DFT results

Q: What does r2SCAN give for Sc$_{2}$HfZrRh$_{12}$ in I4/mmm?
A: The formation energy from the elements is -0.71 eV/atom.

Q: What does r2SCAN give for Co$_{4}$Cu$_{3}$ in R$\bar{3}$m?
A: The V/N is 11.0 Å3/atom.

Q: What does r²SCAN+rVV10 give for CoAu$_{5}$ in P4/mmm ((001) biaxial strain, ε = +0.75%)?
A: The electronic DOS in a window of about ±0.2 eV centered on the Fermi energy is 0.355 states/eV per atom, the spin polarization P close to the Fermi level is -29.29 %, the highest spin magnetic moment among all atomic sites is 2.114 μ_B, the elastic strain energy is 0.791 meV per atom and the direction-averaged in-plane stress σ$_{ip}$ (positive for tension) is 1.118 GPa.

Q: What does PET-MAD-S 1.6 (machine-learned potential) give for CsK$_{3}$Cl$_{8}$F$_{4}$ in I4/mmm?
A: The formation energy from the elements is -1.54 eV/atom.

Q: What does r2SCAN give for KPH in P1?
A: The formation energy from the elements is -0.40 eV/atom.

Q: What does RPA@r²SCAN give for CSe2 in Cmce?
A: The formation energy from the elements is 0.64 eV/atom.

Experimentally, CdO (rocksalt, Fm-3m) has a smallest direct gap of 2.35 eV (direct optical gap).
Task: estimate the HSE06 result for CdO in P3m1.
Answer: calculated minimum direct band gap 1.058 eV and median optical transition energy 4.626 eV

Task: estimate the LDA result for Sn2TiSe6 in P-31m.
Answer: calculated E$_{gap}$ 0.00 eV